- TaGeSb (P4/nmm): PET-OMat-S (machine-learned potential) (remark: without LO-TO splitting) highest optical phonon frequency at Γ 212 1/cm
- calcium tungstate (CaWO₄) (P2/c): GGA-PBEsol bulk modulus B 82 GPa [experiment: CaWO4 (scheelite, I41/a): bulk modulus = 76.5 GPa (single crystal, 298 K, adiabatic)]
- alpha-ThSi2-type lanthanum digermanide (I4₁/amd): MACE-MPA-0 (machine-learned potential) (remark: without LO-TO splitting) highest optical phonon frequency at Γ 194 1/cm
- Zn₂Cd₃Se₃STe (Cm): HSE calculated min. direct gap 1.314 eV
- Al₂YSc₂N₅ (R3m), +3% biaxial strain in (0001), no Poisson relaxation: PET-OMat-S+D3(BJ) (machine-learned potential) lowest ω_opt(Γ) (< 0 if imaginary) 104.5 1/cm
- Hf₄Sr₃BaO₁₂ (P4/mmm): r²SCAN crystallographic density Dx 7.681 g/cm3, mean NN distance 2.231 angstrom, cell length a 4.133 angstrom, cell length c 16.53 angstrom, mean distance d_avg of the 6 nearest atoms from the Hf site 2.066 angstrom
- Ga₂In₃N₄As (R3m), under uniaxial strain of +2.25% in the [0001] direction: r²SCAN lowest ω_opt(Γ) (< 0 if imaginary) 45.90 1/cm
- Pb₂Mg₂Cs₄As₃P (Fmm2): r²SCAN lowest ω_opt(Γ) (< 0 if imaginary) -105.7 1/cm